First-principles data

We ran DFT (r2SCAN) on Ho5Tl3 in P63/mcm and found that its bulk modulus B is 60 GPa.

We ran DFT (r2SCAN) on BaPdF$_4$ in I4/mcm, No. 140 and found that its ω$_{max}$ is 558 cm-1, its highest Γ-point LO phonon wavenumber is 557 cm-1, its average phonon frequency is 229 cm-1, its Debye temperature from the first moment of the phonon density of states is 440 K, its largest gap in the vibrational density of states (VDOS) is 121 cm-1 and its vibrational energy at 0 K is 42.6 meV per atom.

We ran r²SCAN+rVV10 on gallium(II) sulfide (GaS) in R$\bar{3}$m, No. 166 (at 300 K) and found that its frequency at 50% cumulative lattice thermal conductivity is 69 cm-1 and its frequency at 90% cumulative lattice thermal conductivity is 138 cm-1.

We ran r²SCAN with spin–orbit coupling on electrons in Ca$_3$HfZr$_2$N$_6$ in C2/m, No. 12 (remark: The undoped crystal's own electrons and holes change the coefficient by 10 μV/K or more up to 10¹⁸ per cm³ at 900 K, and the second set's often at heavier doping and lower temperature too. Those values hang on the gap, and on giving electrons and holes the same relaxation time. r2SCAN usually makes a gap too narrow. HSE06 gives these bands a gap of 1.38 eV) and found that its Seebeck coefficient at 600 K and a carrier concentration of 1e+18 cm⁻³ is -563 μV/K, its Seebeck coefficient at 600 K and a carrier concentration of 1e+19 cm⁻³ is -366 μV/K, its Seebeck coefficient at 600 K and a carrier concentration of 1e+20 cm⁻³ is -180 μV/K and its Seebeck coefficient at 600 K and a carrier concentration of 1e+21 cm⁻³ is -55 μV/K.